Calculated properties

HSE06 hybrid DFT gives As_i in B-tantalum pentoxide (remark: this charge state isn't settled) a distance from the As atom to its nearest neighbour, O (charge -2) of 2.02 Å.
HSE06 hybrid DFT predicts that As_Mg in magnesium aluminate spinel (Fd-3m, no. 227) has a distance from the As atom to its nearest neighbour, O (charge -1) of 2.01 Å and a displacement of the As atom from the lattice site (charge -1) of 0.55 Å.